Calculated properties

Task: estimate the LAK on r2SCAN geometries result for an O atom (of a hydroxyl; neighbours Zn at 1.91 Å (which has 4 O), Zn at 1.97 Å (3 O); H at 1.002 Å; 1.0 Å from the defect) at interstitial H (charge -1; as a hydroxyl; nearest metals Zn at 2.4 Å, Zn at 2.5 Å, Zn at 2.7 Å, In at 3.2 Å and Ga at 3.3 Å) in low-density a-InGaZnO4 (ρ = 5.53 g/cm³) (remark: such values missed their lab check; a learned potential made the glass; it may ionize in a larger cell; metals trap two of the electrons, and in HSE06 such forms are almost never as stable as charge +1; includes a lasting rearrangement of the glass; the sign means little, as η is near 1).
Answer: NQCC C_Q for ¹⁷O -3.90 MHz and EFG asymmetry parameter η 0.82